Simulation summary

* a-SiO₂ slab with 4.1 surface OH per nm², bis(cyclopentadienyl)ruthenium adsorbed on a full inhibitor layer of acetic acid (bound by AcOH + OH* → C2H3O2* + H2O; 3.4 per nm²), less one molecule per cell,, supercell area 1.45 nm², p_gas = 10 Pa: transition-state theory on r2SCAN+rVV10 (remark: not checked against measurements; one patch of a glass that a learned potential made; the slab has a lower form; with estimated vibrations) log10 of the equilibrium fractional coverage by the intact molecule, ignoring reactions (250 °C) -7.4
* Al (space group Fm-3m), free-standing 1.15 nm thick (111) film, 5 atomic layers, with 7.3 N atoms/nm² adsorbed in an ordered layer on the top face, 300 K, current along [1-21]: r2SCAN meta-GGA (remark: not checked against measurements) ballistic conductance per width 13.0 G₀/nm, ballistic conductance per cross-sectional area 0.873 ×10¹⁵ S/m², ratio to the bulk's ballistic conductance per area 0.613, ratio to the bulk's conductivity (at the same constant relaxation time) 0.354, ratio to the clean film's ballistic conductance (along the same crystal direction) 0.610
* (110)-oriented silicon in which every top surface atom carries one H atom, etch step (*Si)(*SiH)2SiH + H2O(g) + H2O(g) → (*Si)(*SiH)2Si(OH) + H2(g) + H2O(g) (H2O replacing H, with a second H2O as the proton's relay), A_cell = 1.25 nm²: transition-state theory on HSE06-D3(BJ)//r2SCAN+rVV10 with a ωB97M-V cluster correction (remark: r2SCAN+rVV10 missed its lab check on barriers) log10 of the rate constant of crossing the barrier in s⁻¹ (from the adsorbed state, 25 °C) -16.5, log10 of the rate constant of crossing the barrier in s⁻¹ (from the adsorbed state, 250 °C) -5.7, log10 of the rate constant of crossing the barrier in s⁻¹ (from the adsorbed state, 600 °C) 0.0
* tetragonal (P42/nmc) HfO2 with Sc on 12.5% of the cation sites and compensating vacancies on 3.12% of the O sites, clamped to the polar phase's (001) plane at +2% biaxial strain, in its own lowest orientation, one quasi-random Hf28Sc4O62 cell: r2SCAN+rVV10 (remark: the tetragonal cell is distorted, and is tetragonal only on average) mean Born effective charge of Sc 3.84 e, mean Born effective charge of Hf 5.09 e, mean Born effective charge of O -2.55 e
* P substituting for Ni at the Σ7 (321)[-111] symmetric tilt grain boundary in CsCl-type NiAl, one solute atom per 0.92 nm²: RPBE (remark: not checked against measurements) segregation energy from a substitutional site in bulk NiAl (negative if bound) (most stable site) -1.39 eV
* amorphous HfO₂ surface with an F coverage of 6.7 nm⁻², etch step *HfF4 + HF(g) → *HfF4-F + H (on 1 O) (HF splitting its H-F bond), initial first coordination shell of one Hf: O at 1.96, 2.03, 2.03 Å and F at 2.16, 2.18, 2.25, 2.43 Å, in-plane cell area 1.19 nm²: r2SCAN+rVV10 (remark: not checked against measurements; a barrierless path may exist; a higher saddle may lie on the way; one patch of a glass that a learned potential made; one site of one small amorphous model; the saddle covers only a later part of the step; the surface is metastable, as it has a lower form) activation barrier (from the adsorbed state) 0.31 eV, transition-state energy (relative to the separated reactants) -0.85 eV
* amorphous Ga-Zn-O with Ga:Zn = 1:5, Zn atom (bonded to 3 O; 3.90 Å from the defect) at an O vacancy (charge +2; the missing O was bonded to 4 Zn; nearest metals Zn at 2.3 Å, Zn at 2.7 Å, Zn at 2.8 Å, Zn at 3.4 Å and Zn at 3.7 Å): r2SCAN meta-GGA (remark: such values missed their lab check; a learned potential made the glass) quadrupole coupling C_Q of ⁶⁷Zn 53.6 MHz, field-gradient asymmetry η 0.35
* gaseous isopropoxodimethylaluminium dimer ([AlMe2(OiPr)]2), C atom (bonded to H, O and 2 C; one of 2 alike), molecule in vacuo: HSE06 ΔSCF on r2SCAN+rVV10 geometries (remark: its lab check passed, but lacked some of these elements) core-level C 1s binding energy (from the vacuum level, calibrated to one measured line) 292.48 eV, core-level C 1s binding-energy shift (relative to C bonded to 4 H in gaseous CH4) 1.63 eV
* β-Si3N4 (space group P63/m), Mg on Si's site next to a vacancy of N, charge -2, spin 1/2, on the N site with 3 Si at a mean 1.73 Å, about Cs symmetry, nucleus: N with 2 Si at 1.66 Å and 1 Mg at 2.00 Å, 3.05 Å from the atom with the most spin: DD-PBE0 on HSE06 geometries (remark: the sign means little, as η is near 1) quadrupole coupling eQVzz/h of ¹⁴N -1.56 MHz
* gaseous Zn(acac)2, acac: acetylacetonato: PBE0-D3(BJ) dipole moment 0.00 D, HOMO energy -6.66 eV, calculated HOMO-LUMO gap 5.40 eV, zero-point energy 592.5 kJ/mol, standard entropy at 298 K 556 J/(mol K), harmonic wavenumber of the strongest infrared band 1645 cm-1
* the gas-phase dissociative electron attachment e⁻ + tBuNHNH2 → NHtBu + NH2⁻, parent molecule: tert-butylhydrazine: PBE0-D3(BJ)//ωB97X-D3(BJ) (remark: not checked against measurements) thermochemical threshold energy at 0 K 2.09 eV
* gas-phase fragmentation of the SiHCl₂Br⁻ anion to SiCl₂Br⁻ and atomic hydrogen: ωB97M-V//ωB97X-D3(BJ) (remark: not checked against measurements) dissociation energy at 0 K 1.41 eV
* gaseous C3F3⁺, cation of: trifluoropropargyl radical: ωB97M-V//ωB97X-D3(BJ) ground-state spin multiplicity 1
* GaAs, V_Ga-O_As complex, charge 0, spin 1, about Cs symmetry, nucleus: As with 4 Ga at 2.45 to 2.47 Å, 4.09 Å from the atom with the most spin, mean of 2 alike: HSE06 hybrid DFT quadrupole coupling eQVzz/h of ⁷⁵As 9.23 MHz, field-gradient asymmetry η 0.85, net spin on the atom (in its Voronoi cell) 0.035 electrons, net s spin on the atom (in its PAW sphere) 0.001 electrons, net p spin on the atom (in its PAW sphere) 0.021 electrons
* surface reaction CH₃CCH(ads) + O(ads) → CH₂CCH(ads) + OH(ads) on Mo(110): rev-vdW-DF2 C-H distance in the transition state (breaking bond) 1.50 Å, H-O distance in the transition state (forming bond) 1.18 Å, magnitude of the transition state's imaginary frequency (rigid slab) 1228 cm-1, net Bader charge on the adsorbate in the transition state -1.99 e, zero-point correction to the forward barrier -0.15 eV
* Ir, Ir-vacancy-assisted migration of Ir-site Nb, path: the lowest for long-range travel: RPBE (remark: a rival form or path lies close; the same calculation in PBEsol missed its lab check) migration volume (positive if pressure raises the barrier) 3.6 Å³, slope of the migration barrier with tensile biaxial strain in the (111) plane (minimum over orientations) -159 meV/%, slope of the migration barrier with tensile biaxial strain in the (111) plane (maximum over orientations) -64 meV/%, slope of the migration barrier with tensile strain under uniaxial stress along [100] (minimum over orientations) -187 meV/%, slope of the migration barrier with tensile strain under uniaxial stress along [100] (maximum over orientations) 68 meV/%
* Cu₂O(100) with bridging OH at an areal density of 5.6/nm², standing in for copper's native oxide, MoO2Br2 adsorbed, in-plane cell area 1.43 nm²: transition-state theory on HSE06-D3(BJ)//r2SCAN+rVV10 (remark: not checked against measurements; an electron probably moves on adsorption) Arrhenius activation energy of molecular desorption (250 °C) 1.28 eV, log10 of the rate constant of molecular desorption in s⁻¹ (150 °C) 2.5, log10 of the rate constant of molecular desorption in s⁻¹ (250 °C) 5.4, log10 of the rate constant of molecular desorption in s⁻¹ (350 °C) 7.4, log10 of the rate constant of molecular desorption in s⁻¹ (450 °C) 8.7
* wurtzite ZnO with Mg on 66.7% of the cation sites, stress-free, one quasi-random Mg32Zn16O48 cell: r2SCAN+rVV10 effective coordination number of Mg 4.0, mean bond length of Mg 1.965 Å, effective coordination number of Zn 4.0, mean bond length of Zn 1.976 Å, effective coordination number of O 4.0, mean bond length of O 1.969 Å
* reaction SiF(SH)(g) + e⁻ → SiF⁺(g) + SH⁻(g) + e⁻: ωB97M-V//ωB97X-D3(BJ) (remark: not checked against measurements) thermochemical threshold energy at 0 K 8.70 eV
* gas-phase reaction Nb(O)H3 → Nb(O)H2 + H: CCSD(T)//PBE0-D3(BJ) (remark: not checked against measurements) bond dissociation enthalpy at 298 K 291.9 kJ/mol
* Si0.5Ge0.5(100)-(2×1), with one H on each dimer atom, etch step (*Si)2(*SiH)GeH + Cl2(g) → (*Si)2GeHCl + *SiHCl (Cl2 breaking the Ge-Si dimer bond), at a site where one Ge atom starts bonded to H at 1.54, Si at 2.40, Si at 2.41, Si at 2.44 Å, 1.22 nm² cell: rev-vdW-DF2//r2SCAN+rVV10 (remark: r2SCAN+rVV10 missed its lab check on barriers; a lower path may exist; one random arrangement of the alloy) activation barrier (from the adsorbed state) 0.17 eV, transition-state energy (relative to the separated reactants) -0.08 eV, reverse barrier 2.87 eV, overall barrier (largest rise from any state to a later one) 0.17 eV
* interstitial H in amorphous In-Ga-Zn oxide (In:Ga:Zn = 2:3:1), charge +1, as a hydroxyl whose O is bonded to In at 2.19 Å, In at 2.20 Å, In at 2.32 Å, with the next O 1.63 Å from H: r2SCAN meta-GGA (remark: a learned potential made the glass; this method's wavenumbers just missed their lab check) harmonic O-H stretch wavenumber 2899 cm-1, O-H bond length 1.005 Å
* interstitial H near the interface of amorphous HfO2 on monolayer MoS2, 0.2 Å into the amorphous HfO2 from interface 1, bonded to 1 O at charge +1, bonded to 1 Hf at charge -1: TASK (remark: one site in one model; one charge is only metastable; the same calculation in HSE06 missed its lab check) transition level above valence band of monolayer MoS2 (+1/-1) 2.59 eV
* gas-phase reaction ZrEt → Zr + Et: r2SCAN-D4//PBE0-D3(BJ) (remark: not checked against measurements; a ground state's spin is unsure; spin-orbit coupling is treated only roughly) bond dissociation enthalpy at 298 K 227.1 kJ/mol